Computed values

At the r2SCAN meta-GGA level, FrPa2F11 in Ibam shows a nearest-neighbour Pa–F distance of 2.07 Å and a nearest-neighbour Fr–F distance of 3.11 Å.

According to r²SCAN+rVV10, Ta2PdTe5 in Cmcm has a nearest-neighbour Pd–Te distance of 2.65 Å and a nearest-neighbour Ta–Te distance of 2.76 Å.

At the r2SCAN meta-GGA level, Cs3CaCu2F9 in P-3m1 shows a nearest-neighbour Cu–F distance of 2.06 Å, a nearest-neighbour Ca–F distance of 2.28 Å and a nearest-neighbour Cs–F distance of 3.01 Å.

According to r²SCAN+rVV10, Ba5Ge2Te2 in Cmce has a NN Ge–Ge separation of 2.72 Å, a nearest-neighbour Ba–Ge distance of 3.42 Å and a nearest-neighbour Ba–Te distance of 3.51 Å.